{"compound": "amorphous GeS2", "system": "reaction S-S + H2O → S-OH + H-S of one molecule with one S-S bond, at one 2.02 Å bond picked as typical, with the attacked S bonded to 1 S and 1 Ge, and the leaving S to 1 S and 1 Ge at an angle of 105° to the bond", "method": "PBE0-D3(BJ) on r2SCAN+rVV10 geometries", "remark": "a learned potential made the glass; the highest of 2 saddles", "calculated Eg (Γ point, TS) [eV]": 2.99}
{"compound": "H-containing amorphous SiOCN (11 at.% H, simulated as Si₄₀O₄₀N₁₈C₁₀H₁₄)", "system": "reaction Si-O + HBr → Si-Br + H-O of one molecule with one Si-O bond, for one 1.63 Å Si–O bond chosen for its low-energy transition state, attacked Si coordinated by 4 O, leaving O by 2 Si, Si–O–Si angle 156°", "method": "PBE0-D3(BJ) on r2SCAN+rVV10 geometries", "remark": "the glass is a bond-switching model", "calculated HOMO–LUMO gap at Γ of the initial molecule-free cell [eV]": 6.46, "calculated Eg(Γ) of the cell in the reactant complex [eV]": 6.47, "calculated Eg (Γ point, TS) [eV]": 6.17, "calculated zone-center band gap of the reacted supercell [eV]": 6.41}
{"compound": "phosphosilicate glass (PSG) with P:Si = 1:8 (Si₃₂P₄O₇₄ model)", "system": "reaction P-O + HBr → P-Br + H-O of one molecule with one P-O bond, for one 1.6 Å P–O bond chosen for its low-energy transition state, attacked P coordinated by 4 O, leaving O by 2 P, P–O–P angle 133°", "method": "PBE0-D3(BJ) on r2SCAN+rVV10 geometries", "remark": "the glass is a bond-switching model; the highest of 2 saddles; a higher saddle may lie on the way", "calculated Eg (Γ point, TS) [eV]": 6.44}
{"compound": "amorphous phase of In₂O₃", "system": "reaction In-O + HCl → In-Cl + H-O of one molecule with one In-O bond, one 2.02 Å bond screened for low product energy, nearest neighbours 5 O for the attacked In and 3 In for the leaving O, whose remaining bonds lie 91° and 119° from this one", "method": "PBE0-D3(BJ) on r2SCAN+rVV10 geometries", "remark": "a learned potential made the glass", "calculated HOMO–LUMO gap at Γ of the initial molecule-free cell [eV]": 2.84}
{"compound": "amorphous LaAlO3", "system": "reaction Al-O + CH3OH → Al-OCH3 + H-O of one molecule with one Al-O bond, at one 1.75 Å bond picked as typical, with the attacked Al bonded to 4 O, and the leaving O to 2 Al and 2 La at angles of 85°, 121° and 126° to the bond", "method": "PBE0-D3(BJ) on r2SCAN+rVV10 geometries", "remark": "a learned potential made the glass; the attacked bond doesn't fully break; a higher saddle may lie on the way", "calculated Eg (Γ point, TS) [eV]": 5.90}
{"compound": "amorphous phase of GeSe", "system": "reaction Ge-Ge + H2 → Ge-H + H-Ge of one molecule with one Ge-Ge bond, at one 2.5 Å bond picked for a low product, with the attacked Ge bonded to 3 Se and 1 Ge, and the leaving Ge to 4 Ge at angles of 82°, 107° and 112° to the bond", "method": "PBE0-D3(BJ) on r2SCAN+rVV10 geometries", "remark": "a learned potential made the glass", "calculated HOMO–LUMO gap at Γ of the initial molecule-free cell [eV]": 1.97, "calculated Eg(Γ) of the cell in the reactant complex [eV]": 1.98, "calculated Eg (Γ point, TS) [eV]": 1.97, "calculated zone-center band gap of the reacted supercell [eV]": 2.09}
{"compound": "hybrid organosilica glass (SiCOH) with CH₂ substituted for one in four bridging oxygens (simulation cell Si₃₂C₁₆O₄₈H₃₂)", "system": "reaction Si-O + CH3OH → Si-OCH3 + H-O of one molecule with one Si-O bond, attack at the Si of one SiO3C1 unit, 1.64 Å bond picked for low saddle-point energy, leaving O shared by 2 Si with a bridging angle of 131°", "method": "PBE0-D3(BJ) on r2SCAN+rVV10 geometries", "remark": "the glass is a bond-switching model", "calculated HOMO–LUMO gap at Γ of the initial molecule-free cell [eV]": 7.13, "calculated Eg(Γ) of the cell in the reactant complex [eV]": 7.21, "calculated zone-center band gap of the reacted supercell [eV]": 7.20}
{"compound": "amorphous phase of Si₂N₂O", "system": "reaction Si-O + H2S → Si-SH + H-O of one molecule with one Si-O bond, attack at Si bearing 3 O and 1 N, leaving O 2-fold coordinated by Si with a 120° bond angle, one 1.63 Å bond chosen for low TS and product energies", "method": "r2SCAN+rVV10", "remark": "a learned potential made the glass; the attacked bond doesn't fully break", "calculated Eg (Γ point, TS) [eV]": 4.18, "calculated zone-center band gap of the reacted supercell [eV]": 4.21}
{"compound": "amorphous phase of TiO₂", "system": "reaction Ti-O + HCl → Ti-Cl + H-O of one molecule with one Ti-O bond, attack at the Ti of one TiO6 unit, 2.03 Å bond taken as typical, leaving O shared by 3 Ti at 107° and 118° to this bond", "method": "PBE0-D3(BJ) on r2SCAN+rVV10 geometries", "remark": "a learned potential made the glass; the molecule splits at another bond first", "calculated zone-center band gap of the reacted supercell [eV]": 4.69}
{"compound": "amorphous phase of Nb₂O₅", "system": "reaction Nb-O + HBr → Nb-Br + H-O of one molecule with one Nb-O bond, scission of a representative 1.94 Å bond, with 7 O around the attacked niobium and 2 Nb subtending 166° at the leaving oxygen", "method": "PBE0-D3(BJ) on r2SCAN+rVV10 geometries", "remark": "a learned potential made the glass", "calculated HOMO–LUMO gap at Γ of the initial molecule-free cell [eV]": 4.86, "calculated Eg(Γ) of the cell in the reactant complex [eV]": 4.50}
{"compound": "amorphous phase of HfO₂", "system": "reaction Hf-O + H2S → Hf-SH + H-O of one molecule with one Hf-O bond, single site chosen for a low-energy TS and product: bond length 2.08 Å, Hf under attack bound to 6 O, departing O bound to 3 Hf with angles of 106° and 147° to that bond", "method": "PBE0-D3(BJ) on r2SCAN+rVV10 geometries", "remark": "a learned potential made the glass; the highest of 2 saddles; the attacked bond doesn't fully break; a higher saddle may lie on the way", "calculated Eg (Γ point, TS) [eV]": 5.52}
{"compound": "amorphous SiO₂ (densified)", "system": "reaction Si-O + H2 → Si-H + H-O of one molecule with one Si-O bond, scission of a representative 1.62 Å bond, with 4 O around the attacked silicon and 2 Si subtending 137° at the leaving oxygen", "method": "r2SCAN+rVV10", "remark": "the glass is a bond-switching model", "calculated HOMO–LUMO gap at Γ of the initial molecule-free cell [eV]": 6.13, "calculated Eg(Γ) of the cell in the reactant complex [eV]": 6.17, "calculated Eg (Γ point, TS) [eV]": 5.11, "calculated zone-center band gap of the reacted supercell [eV]": 5.91}
{"compound": "amorphous phase of Si₄O₅N₂", "system": "reaction Si-N + H2 → Si-H + H-N of one molecule with one Si-N bond, one typical site, r(Si–N) = 1.74 Å, CN of attacked Si = 2 O + 2 N, CN of leaving N = 3 Si, θ(Si–N–Si) = 115°, 126° from the reacting bond", "method": "PBE0-D3(BJ) on r2SCAN+rVV10 geometries", "remark": "a learned potential made the glass", "calculated HOMO–LUMO gap at Γ of the initial molecule-free cell [eV]": 5.80, "calculated Eg(Γ) of the cell in the reactant complex [eV]": 5.84, "calculated zone-center band gap of the reacted supercell [eV]": 5.93}
{"compound": "amorphous ZnSnO3", "system": "reaction Zn-O + H2 → Zn-H + H-O of one molecule with one Zn-O bond, at one 1.88 Å bond picked for a low product, with the attacked Zn bonded to 4 O, and the leaving O to 3 Zn at angles of 97° and 101° to the bond", "method": "PBE0-D3(BJ) on r2SCAN+rVV10 geometries", "remark": "a learned potential made the glass", "calculated HOMO–LUMO gap at Γ of the initial molecule-free cell [eV]": 3.16}
{"compound": "amorphous phase of Y₂O₃", "system": "reaction Y-O + HCl → Y-Cl + H-O of one molecule with one Y-O bond, at one representative 2.22 Å Y–O bond, attacked Y coordinated by 6 O, leaving O by 4 Y at 104°, 106° and 135° to that bond", "method": "PBE0-D3(BJ) on r2SCAN+rVV10 geometries", "remark": "a learned potential made the glass; the molecule falls apart with no barrier; the attacked bond doesn't fully break", "calculated zone-center band gap of the reacted supercell [eV]": 6.06}
{"compound": "silicon-rich hydrogenated amorphous silicon nitride (SiN:H) with 13% H (modelled as Si52N56H16)", "system": "reaction Si-H + HCl → Si-Cl + H2 of one molecule with one Si-H bond, at one 1.49 Å bond picked as typical, with the attacked Si bonded to 1 H, 1 N and 2 Si, and the leaving H to 1 Si", "method": "PBE0-D3(BJ) on r2SCAN+rVV10 geometries", "remark": "the glass is a bond-switching model", "calculated HOMO–LUMO gap at Γ of the initial molecule-free cell [eV]": 4.08, "calculated Eg(Γ) of the cell in the reactant complex [eV]": 4.02, "calculated Eg (Γ point, TS) [eV]": 3.64, "calculated zone-center band gap of the reacted supercell [eV]": 4.03}
{"compound": "amorphous SnO2", "system": "reaction Sn-O + H2O → Sn-OH + H-O of one molecule with one Sn-O bond, at one 2.22 Å bond picked as typical, with the attacked Sn bonded to 7 O, and the leaving O to 3 Sn at angles of 113° and 139° to the bond", "method": "PBE0-D3(BJ) on r2SCAN+rVV10 geometries", "remark": "a learned potential made the glass; the attacked bond doesn't fully break", "calculated Eg (Γ point, TS) [eV]": 2.82, "calculated zone-center band gap of the reacted supercell [eV]": 2.85}
{"compound": "amorphous phase of Hf₂Si₂O₅N₂", "system": "reaction Hf-O + HBr → Hf-Br + H-O of one molecule with one Hf-O bond, at one 2.05 Å bond picked for a low transition state, with the attacked Hf bonded to 4 O and 1 N, and the leaving O to 1 Si and 1 Hf at an angle of 139° to the bond", "method": "r2SCAN+rVV10", "remark": "a learned potential made the glass; the molecule splits at another bond first; the attacked bond doesn't fully break", "calculated zone-center band gap of the reacted supercell [eV]": 2.87}
{"compound": "amorphous phase of HfSiO₄", "system": "reaction Si-O + NH3 → Si-NH2 + H-O of one molecule with one Si-O bond, for one 1.59 Å Si–O bond chosen for a low-energy transition state, attacked Si bonded to 4 O, leaving O bonded to 1 Si and 1 Hf with a bond angle of 117°", "method": "PBE0-D3(BJ) on r2SCAN+rVV10 geometries", "remark": "a learned potential made the glass", "calculated HOMO–LUMO gap at Γ of the initial molecule-free cell [eV]": 6.72, "calculated Eg(Γ) of the cell in the reactant complex [eV]": 6.83}
{"compound": "amorphous As2Se3", "system": "reaction Se-Se + H2O → Se-OH + H-Se of one molecule with one Se-Se bond, at one 2.31 Å bond picked as typical, with the attacked Se bonded to 1 Se and 1 As, and the leaving Se to 1 Se and 1 As at an angle of 103° to the bond", "method": "PBE0-D3(BJ) on r2SCAN+rVV10 geometries", "remark": "a learned potential made the glass", "calculated HOMO–LUMO gap at Γ of the initial molecule-free cell [eV]": 2.53, "calculated Eg(Γ) of the cell in the reactant complex [eV]": 2.51, "calculated Eg (Γ point, TS) [eV]": 2.47, "calculated zone-center band gap of the reacted supercell [eV]": 2.62}
{"compound": "hydrogenated amorphous silicon, with 10% H (modelled as H12Si108)", "system": "reaction Si-H + NH3 → Si-NH2 + H2 of one molecule with one Si-H bond, at one 1.5 Å bond picked as typical, with the attacked Si bonded to H at 1.50, Si at 2.30, Si at 2.32 and Si at 2.32 Å, and the leaving H to 1 Si", "method": "PBE0-D3(BJ) on r2SCAN+rVV10 geometries", "remark": "a learned potential made the glass; the highest of 2 saddles", "calculated Eg (Γ point, TS) [eV]": 1.79}
{"compound": "amorphous phase of AlN", "system": "reaction Al-N + H2S → Al-SH + H-N of one molecule with one Al-N bond, at one representative 1.9 Å Al–N bond, attacked Al coordinated by 4 N, leaving N by 4 Al at 112°, 116° and 121° to that bond", "method": "PBE0-D3(BJ) on r2SCAN+rVV10 geometries", "remark": "a learned potential made the glass; the molecule falls apart with no barrier; the attacked bond doesn't fully break", "calculated zone-center band gap of the reacted supercell [eV]": 3.60}
{"compound": "a-SiOC (9 at.% C, H-free, Si₄₂C₁₀O₆₄ supercell)", "system": "reaction Si-O + H2S → Si-SH + H-O of one molecule with one Si-O bond, for one representative 1.66 Å Si–O bond, attacked Si coordinated by 3 O and 1 C, leaving O by 2 Si, Si–O–Si angle 129°", "method": "PBE0-D3(BJ) on r2SCAN+rVV10 geometries", "remark": "the glass is a bond-switching model", "calculated HOMO–LUMO gap at Γ of the initial molecule-free cell [eV]": 7.16, "calculated Eg(Γ) of the cell in the reactant complex [eV]": 5.99, "calculated zone-center band gap of the reacted supercell [eV]": 7.06}
{"compound": "organosilicate glass (SiCOH) with one methyl group to three Si (modelled as Si30C10O55H30)", "system": "reaction Si-CH3 + H2S → Si-SH + CH4 of one molecule with one Si-CH3 bond, at one 1.84 Å bond picked as typical, with the attacked Si bonded to 3 O and 1 C, and the leaving C to 3 H and 1 Si at angles of 107°, 113° and 114° to the bond", "method": "r2SCAN+rVV10", "remark": "the glass is a bond-switching model", "calculated HOMO–LUMO gap at Γ of the initial molecule-free cell [eV]": 6.27, "calculated Eg(Γ) of the cell in the reactant complex [eV]": 4.77, "calculated Eg (Γ point, TS) [eV]": 4.50, "calculated zone-center band gap of the reacted supercell [eV]": 5.10}